With r²SCAN, we obtain for orthorhombic Rh6MgSc5 in #71 a mean Bader basin volume (Sc) of 10.0 Å³, a mean Bader basin volume (Mg) of 5.4 Å³ and a mean Bader basin volume (Rh) of 23.2 Å³.

With r²SCAN, we obtain for tetragonal Pt4Pd3W in #139 a mean Bader basin volume (W) of 12.5 Å³, a mean Bader basin volume (Pd) of 14.3 Å³ and a mean Bader basin volume (Pt) of 16.5 Å³.